B3LYP predicts that ordered Ta0.75Nb0.25As (No. 5) has an excess enthalpy over a mechanical mixture of I41md TaAs and I41md NbAs of -1.657 meV/atom.
rev-vdW-DF2 gives TaNbAs2 (Pc) an excess enthalpy over a mechanical mixture of I41md TaAs and I41md NbAs of -2.114 meV/atom.